Relaxed structures from a DFT study of SiHMe3 adsorbed on bare hexagonal La2O3(0001)

They can include metastable forms and reference structures, such as a clean host or a free molecule. Learned potentials proposed many of the starting structures, and made any amorphous part.

A slab (C3H10La36O54Si), relaxed in r2SCAN+rVV10 with the first 45 atoms held:
104
Lattice="11.7859 0 0 -5.893 10.2069 0 0 0 31" pbc="T T F"
O 1.963 1.134 5
O 5.891 1.134 5
O 9.82 1.134 5
O -0.001 4.536 5
O 3.927 4.536 5
O 7.856 4.536 5
O -1.966 7.938 5
O 1.963 7.938 5
O 5.891 7.938 5
La -0.001 2.267 5.603
La 3.928 2.267 5.603
La 7.856 2.267 5.603
La -1.965 5.67 5.603
La 1.963 5.67 5.603
La 5.892 5.67 5.603
La -3.93 9.072 5.603
La -0.001 9.072 5.603
La 3.928 9.072 5.603
O 3.926 0 7.106
O 7.855 0 7.106
O 11.784 0 7.106
O 1.962 3.402 7.106
O 5.891 3.402 7.106
O 9.819 3.402 7.106
O -0.002 6.805 7.106
O 3.926 6.805 7.106
O 7.855 6.805 7.106
La 1.96 1.131 8.585
La 5.888 1.131 8.585
La 9.817 1.131 8.585
La -0.005 4.533 8.585
La 3.924 4.533 8.585
La 7.853 4.533 8.585
La -1.969 7.936 8.585
La 1.96 7.936 8.585
La 5.888 7.936 8.585
O -0.004 2.265 9.241
O 3.924 2.265 9.241
O 7.853 2.265 9.241
O -1.968 5.668 9.241
O 1.96 5.668 9.241
O 5.889 5.668 9.241
O -3.933 9.07 9.241
O -0.004 9.07 9.241
O 3.924 9.07 9.241
O 1.957 1.132 11.037
O 5.891 1.133 11.037
O 9.817 1.141 11.028
O -0.012 4.529 11.028
O 3.924 4.538 11.015
O 7.861 4.529 11.028
O -1.969 7.933 11.037
O 1.964 7.934 11.016
O 5.884 7.934 11.015
La -0.005 2.266 11.689
La 3.924 2.28 11.676
La 7.854 2.266 11.689
La -1.968 5.667 11.689
La 1.957 5.665 11.683
La 5.892 5.665 11.683
La -3.946 9.062 11.675
La 0.009 9.062 11.675
La 3.924 9.074 11.684
O 1.976 3.429 13.15
O 5.872 3.429 13.151
O 9.818 3.398 13.191
O 0.03 6.801 13.151
O 3.925 6.801 13.185
O 7.819 6.801 13.151
O -1.968 10.203 13.167
O 1.978 10.174 13.152
O 5.87 10.175 13.152
La 1.983 1.117 14.638
La 5.866 1.117 14.638
La -1.969 7.962 14.638
La 9.818 1.131 14.683
La -0.005 4.533 14.683
La 3.925 4.537 14.671
La 7.853 4.533 14.682
La 1.964 7.933 14.67
La 5.885 7.934 14.671
O 0.055 2.231 15.222
O 7.793 2.231 15.22
O -1.969 5.735 15.22
O 3.924 2.272 15.277
O 1.95 5.661 15.297
O 5.899 5.661 15.297
O -3.939 9.066 15.277
O 0.002 9.066 15.278
O 3.924 9.081 15.297
H 9.817 3.397 16.256
Si 9.812 3.409 17.739
H 8.924 1.1 17.903
H 10.699 1.1 17.909
H 0.47 3.796 17.9
H 7.367 3.794 17.886
H -0.417 5.334 17.883
H 8.253 5.333 17.875
C 9.811 1.62 18.278
C -0.424 4.309 18.265
C 8.259 4.308 18.257
H 8.172 4.366 19.344
H 9.807 1.526 19.366
H -0.343 4.368 19.354

A slab (C3H10La36O54Si), relaxed in r2SCAN+rVV10 with the first 45 atoms held:
104
Lattice="11.7859 0 0 -5.893 10.2069 0 0 0 31" pbc="T T F"
O 1.963 1.134 5
O 5.891 1.134 5
O 9.82 1.134 5
O -0.001 4.536 5
O 3.927 4.536 5
O 7.856 4.536 5
O -1.966 7.938 5
O 1.963 7.938 5
O 5.891 7.938 5
La -0.001 2.267 5.603
La 3.928 2.267 5.603
La 7.856 2.267 5.603
La -1.965 5.67 5.603
La 1.963 5.67 5.603
La 5.892 5.67 5.603
La -3.93 9.072 5.603
La -0.001 9.072 5.603
La 3.928 9.072 5.603
O 3.926 0 7.106
O 7.855 0 7.106
O 11.784 0 7.106
O 1.962 3.402 7.106
O 5.891 3.402 7.106
O 9.819 3.402 7.106
O -0.002 6.805 7.106
O 3.926 6.805 7.106
O 7.855 6.805 7.106
La 1.96 1.131 8.585
La 5.888 1.131 8.585
La 9.817 1.131 8.585
La -0.005 4.533 8.585
La 3.924 4.533 8.585
La 7.853 4.533 8.585
La -1.969 7.936 8.585
La 1.96 7.936 8.585
La 5.888 7.936 8.585
O -0.004 2.265 9.241
O 3.924 2.265 9.241
O 7.853 2.265 9.241
O -1.968 5.668 9.241
O 1.96 5.668 9.241
O 5.889 5.668 9.241
O -3.933 9.07 9.241
O -0.004 9.07 9.241
O 3.924 9.07 9.241
O 1.96 1.136 11.034
O 5.885 1.13 11.031
O 9.821 1.131 11.037
O -0.007 4.529 11.027
O 3.928 4.532 11.027
O 7.852 4.54 11.013
O -1.965 7.934 11.026
O 1.958 7.938 11.026
O 5.887 7.931 11.02
La -0.002 2.268 11.69
La 3.923 2.267 11.688
La 7.851 2.276 11.677
La -1.971 5.665 11.682
La 1.96 5.665 11.68
La 5.893 5.666 11.68
La -3.934 9.069 11.685
La -0.006 9.069 11.681
La 3.929 9.065 11.679
O 5.916 3.41 13.149
O 9.783 3.418 13.146
O 7.853 0.002 13.173
O 1.966 3.428 13.155
O -3.929 6.809 13.164
O 0.007 6.791 13.175
O 3.914 6.8 13.169
O -1.972 10.185 13.166
O 5.892 10.163 13.154
La 9.796 1.121 14.629
La 1.968 1.128 14.682
La 5.9 1.127 14.657
La -0.001 4.547 14.666
La 3.927 4.545 14.653
La 7.854 4.533 14.664
La -1.97 7.938 14.669
La 1.961 7.931 14.673
La 5.891 7.944 14.669
O -0.027 2.256 15.193
O 3.946 2.275 15.221
O 7.856 2.264 15.281
O -1.967 5.668 15.275
O 1.966 5.666 15.302
O 5.89 5.672 15.267
O -3.931 9.07 15.29
O -0.002 9.068 15.274
O 3.922 9.073 15.279
H 1.977 1.726 17.251
H -0.634 3.676 17.428
H 10.995 0.575 17.542
H 0.975 4.441 17.555
C 0.266 3.763 18.042
Si 1.025 2.078 18.351
C -0.264 0.733 18.486
H -5.696 9.989 18.763
H -0.028 4.232 18.985
H 10.778 0.978 19.248
H 2.827 2.914 19.84
C 2.061 2.139 19.907
H 2.566 1.187 20.085
H 1.442 2.358 20.78

A slab (C3H10La36O54Si), relaxed in r2SCAN+rVV10 with the first 45 atoms held:
104
Lattice="11.7859 0 0 -5.893 10.2069 0 0 0 31" pbc="T T F"
O 1.963 1.134 5
O 5.891 1.134 5
O 9.82 1.134 5
O -0.001 4.536 5
O 3.927 4.536 5
O 7.856 4.536 5
O -1.966 7.938 5
O 1.963 7.938 5
O 5.891 7.938 5
La -0.001 2.267 5.603
La 3.928 2.267 5.603
La 7.856 2.267 5.603
La -1.965 5.67 5.603
La 1.963 5.67 5.603
La 5.892 5.67 5.603
La -3.93 9.072 5.603
La -0.001 9.072 5.603
La 3.928 9.072 5.603
O 3.926 0 7.106
O 7.855 0 7.106
O 11.784 0 7.106
O 1.962 3.402 7.106
O 5.891 3.402 7.106
O 9.819 3.402 7.106
O -0.002 6.805 7.106
O 3.926 6.805 7.106
O 7.855 6.805 7.106
La 1.96 1.131 8.585
La 5.888 1.131 8.585
La 9.817 1.131 8.585
La -0.005 4.533 8.585
La 3.924 4.533 8.585
La 7.853 4.533 8.585
La -1.969 7.936 8.585
La 1.96 7.936 8.585
La 5.888 7.936 8.585
O -0.004 2.265 9.241
O 3.924 2.265 9.241
O 7.853 2.265 9.241
O -1.968 5.668 9.241
O 1.96 5.668 9.241
O 5.889 5.668 9.241
O -3.933 9.07 9.241
O -0.004 9.07 9.241
O 3.924 9.07 9.241
O 9.781 1.135 10.979
O 5.914 1.165 10.985
O 7.848 4.481 10.989
O 0.021 4.558 11.034
O 1.959 7.922 11.042
O 1.963 1.089 11.061
O 3.895 4.526 11.059
O -1.98 7.947 11.082
O 5.915 7.974 11.088
La 3.933 2.233 11.694
La 7.866 2.248 11.695
La -0.031 2.256 11.684
La -2.009 5.639 11.655
La 1.974 5.68 11.657
La 5.908 5.67 11.707
La 0.001 9.128 11.669
La 3.916 9.1 11.694
La -3.913 9.065 11.754
O 4.148 0.134 13.094
O 7.877 6.504 13.09
O 1.947 10.195 13.144
O 11.547 0.225 13.21
O -1.855 3.4 13.208
O 5.845 3.438 13.22
O -0.048 6.798 13.214
O 3.975 6.82 13.182
O 1.799 3.234 13.283
O -3.86 9.024 14.521
La -0.021 4.636 14.572
La -1.876 7.88 14.572
La 1.909 7.924 14.628
La 1.915 1.135 14.721
La 5.871 1.136 14.693
La 3.966 4.535 14.696
La 7.842 4.56 14.698
La 5.801 8 14.745
La 9.841 1.044 14.81
O 1.974 5.653 15.208
O 3.888 2.257 15.336
O 7.871 2.257 15.253
O -1.971 5.69 15.328
O 3.763 9.009 15.285
O -0.028 9.07 15.308
O 5.875 5.71 15.365
O -0.019 2.522 15.778
H -5.724 10.128 15.942
Si -0.003 2.504 17.429
H 2.464 2.138 17.607
H -0.925 4.813 17.649
H 9.336 2.056 17.677
H 0.846 4.831 17.671
H 10.28 0.543 17.767
H 1.563 0.619 17.847
C 10.262 1.602 18.049
C -0.039 4.282 18.014
C 1.566 1.693 18.052
H 10.209 1.638 19.14
H 1.658 1.818 19.134
H -0.049 4.339 19.105

A slab (C3H10La36O54Si), relaxed in r2SCAN+rVV10 with the first 45 atoms held:
104
Lattice="11.7859 0 0 -5.893 10.2069 0 0 0 31" pbc="T T F"
O 1.963 1.134 5
O 5.891 1.134 5
O 9.82 1.134 5
O -0.001 4.536 5
O 3.927 4.536 5
O 7.856 4.536 5
O -1.966 7.938 5
O 1.963 7.938 5
O 5.891 7.938 5
La -0.001 2.267 5.603
La 3.928 2.267 5.603
La 7.856 2.267 5.603
La -1.965 5.67 5.603
La 1.963 5.67 5.603
La 5.892 5.67 5.603
La -3.93 9.072 5.603
La -0.001 9.072 5.603
La 3.928 9.072 5.603
O 3.926 0 7.106
O 7.855 0 7.106
O 11.784 0 7.106
O 1.962 3.402 7.106
O 5.891 3.402 7.106
O 9.819 3.402 7.106
O -0.002 6.805 7.106
O 3.926 6.805 7.106
O 7.855 6.805 7.106
La 1.96 1.131 8.585
La 5.888 1.131 8.585
La 9.817 1.131 8.585
La -0.005 4.533 8.585
La 3.924 4.533 8.585
La 7.853 4.533 8.585
La -1.969 7.936 8.585
La 1.96 7.936 8.585
La 5.888 7.936 8.585
O -0.004 2.265 9.241
O 3.924 2.265 9.241
O 7.853 2.265 9.241
O -1.968 5.668 9.241
O 1.96 5.668 9.241
O 5.889 5.668 9.241
O -3.933 9.07 9.241
O -0.004 9.07 9.241
O 3.924 9.07 9.241
O 1.969 1.097 11.033
O 0.017 4.562 10.979
O 3.882 4.564 10.989
O -1.98 7.943 11.041
O 1.976 7.897 10.986
O 5.904 1.135 11.082
O 9.779 1.15 11.061
O 7.873 4.492 11.088
O 5.897 7.965 11.06
La 0.002 2.293 11.685
La 3.92 2.315 11.655
La 5.882 5.65 11.706
La -1.938 5.66 11.694
La 1.938 5.665 11.695
La 0.043 9.036 11.669
La -3.929 9.052 11.657
La 3.892 9.078 11.694
La 7.84 2.251 11.754
O 5.619 3.527 13.089
O -0.005 6.816 13.144
O 1.968 9.941 13.093
O 3.942 0.036 13.213
O 1.904 3.301 13.208
O -1.654 3.49 13.21
O 7.845 6.75 13.181
O 3.98 6.82 13.22
O -0.064 0.219 13.283
O 7.777 2.225 14.519
La 2.058 1.095 14.572
La 5.794 1.079 14.571
La -1.953 7.986 14.629
La 9.845 1.169 14.722
La 3.954 4.53 14.697
La 7.954 4.576 14.745
La 1.974 7.949 14.693
La 5.871 7.9 14.696
La -0.09 4.558 14.809
O -3.951 9.065 15.21
O 3.947 2.257 15.326
O 1.945 5.658 15.254
O -1.94 5.837 15.286
O 0.009 9.09 15.307
O 3.937 9.108 15.335
O 5.934 5.658 15.364
O 0.226 2.152 15.777
H 9.662 3.284 15.947
Si 0.213 2.149 17.427
H 10.463 0.187 17.62
H 2.678 1.801 17.625
H 1.813 0.256 17.661
H 1.044 4.495 17.667
H -0.737 4.428 17.771
H 9.587 1.719 17.867
C 1.78 1.298 18
C 0.192 3.917 18.047
C 10.523 1.188 18.064
H 10.597 1.048 19.146
H 1.845 1.281 19.091
H 0.259 3.946 19.137
